Calculated properties

formula & space group & system & theory & isotropic ¹⁴N hyperfine coupling a [MHz] & axial ¹⁴N hyperfine coupling b (A∥ = a + 2b) [MHz] & quadrupole coupling eQVzz/h of ¹⁴N [MHz] & field-gradient asymmetry η & net spin on the atom (in its Voronoi cell) [electrons] & net s spin on the atom (in its PAW sphere) [electrons] \\
\hline
wurtzite AlN & P63mc & Mg on Al's site next to Sc on Al's site, charge 0, spin 1/2, about Cs symmetry, nucleus: N with 4 Al at 1.89 Å, 2.9 Å from the atom with the most spin, mean of 2 alike & DFT-HSE06 & 2.65 & 3.11 & 0.36 & 0.25 & 0.055 & 0.002 \\